Crystal  Space group  System  Functional  Remark  Result
MnFe2ZnN  P4/mmm  +2% biaxial strain in the (110) plane  DFT (r2SCAN)  -  near-Fermi-level density of states (DOS, window half-width ≈ 0.2 eV) 0.447 states/eV per atom; degree of spin polarisation around E$_F$ -66.61 %; maximum site-projected spin moment 3.297 μB; energy difference ΔE with respect to the unstrained lattice 8.305 meV per atom; half-trace of the in-plane stress tensor (compression negative) 5.572 GPa
ZnAg$_2$La  R$\bar{3}$m  on the lattice of SrAg2Zn  N12  -  near-Fermi-level density of states (DOS, window half-width ≈ 0.2 eV) 0.873 states/eV per atom; average electron speed at the Fermi level 3.824 10⁵ m/s
ZnNi$_4$As$_3$  P$\bar{6}$m2  -  DFT-PBEsol  -  near-Fermi-level density of states (DOS, window half-width ≈ 0.2 eV) 0.597 states/eV per atom; isotropic shear modulus μ (Hill approximation) 47.56 GPa; VRH-averaged elastic modulus E 129.1 GPa; c$_{11}$ 195.0 GPa; c$_{12}$ 139.7 GPa; c$_{13}$ 116.4 GPa
MgAl5  P1  -  DFT (LDA)  -  near-Fermi-level density of states (DOS, window half-width ≈ 0.2 eV) 0.395 states/eV per atom
Al$_3$Ga$_2$Ta  P$\bar{4}$m2  -  r2SCAN+SOC  -  near-Fermi-level density of states (DOS, window half-width ≈ 0.2 eV) 0.438 states/eV per atom
InGa2AlSb4  C2/m  -  DFT (r2SCAN)  -  near-Fermi-level density of states (DOS, window half-width ≈ 0.2 eV) 0.469 states/eV per atom
Zn$_2$Cd$_2$SrBa  P$\bar{3}$m1  on the lattice of BaSrAg2Zn2  DFT-PBEsol  doubtful  near-Fermi-level density of states (DOS, window half-width ≈ 0.2 eV) 0.806 states/eV per atom
CaNiCu2  R3m  -  PBEsol+SOC  -  near-Fermi-level density of states (DOS, window half-width ≈ 0.2 eV) 0.457 states/eV per atom; average electron speed at the Fermi level 5.526 10⁵ m/s
Ti$_3$S$_3$Se$_2$Te  R3  at 2 GPa  rVV10  -  near-Fermi-level density of states (DOS, window half-width ≈ 0.2 eV) 0.349 states/eV per atom
half-Heusler BiPtEr  -  +2% biaxial strain in the (001) plane, other dimensions held  hybrid DFT (HSE06)  -  near-Fermi-level density of states (DOS, window half-width ≈ 0.2 eV) 0.028 states/eV per atom; degree of spin polarisation around E$_F$ -0.66 %; maximum site-projected spin moment 2.986 μB
Rh$_3$Ca$_2$As  R$\bar{3}$m  -  DFT-PBEsol  -  near-Fermi-level density of states (DOS, window half-width ≈ 0.2 eV) 0.526 states/eV per atom; isotropic shear modulus μ (Hill approximation) 53.03 GPa; VRH-averaged elastic modulus E 140.1 GPa; c$_{11}$ 220.2 GPa; c$_{12}$ 77.71 GPa; c$_{13}$ 87.57 GPa
InIr$_2$Sc  Fm$\bar{3}$m  on the lattice of ScNi2In  hybrid DFT (HSE06)  -  near-Fermi-level density of states (DOS, window half-width ≈ 0.2 eV) 0.078 states/eV per atom